LAK ΔSCF on r2SCAN geometries run on TaN(001)–amorphous Al₂O₃–TaN(001) junction with O added at an areal density of 4.8 nm⁻², Ta atom (bonded to 1 O at 2.02 Å and 5 N at 2.14 to 2.34 Å; bonded to the added O; 4.3 Å into the electrode from the electrode's outer plane) at interstitial O (3.3 Å into the electrode from the electrode's outer plane) in a stack (remark: atoms' shifts narrowly missed their lab check; one small model of the interface; the stack has a lower, rebuilt form; includes a wider rearrangement of the stack) finished: difference of the Ta 4f binding energy from that of gaseous TaF5 (the solid's counted from the Fermi level, and the gas's from the vacuum level) = -11.71 eV, core-level Ta 4f binding-energy shift (relative to the mean line inside the electrode without the defect) = -0.07 eV
r2SCAN ΔSCF run on amorphous HfO₂ film with TaN(001) top and bottom electrodes, Ta atom (bonded to 1 O at 2.15 Å and 5 N at 2.17 to 2.26 Å; in the electrode's outer plane) in a stack (remark: atoms' shifts narrowly missed their lab check; one small model of the interface) finished: difference of the Ta 4f binding energy from that of gaseous TaF5 (the solid's counted from the Fermi level, and the gas's from the vacuum level) = -11.72 eV, core-level Ta 4f binding-energy shift (relative to the mean line inside the electrode) = 0.04 eV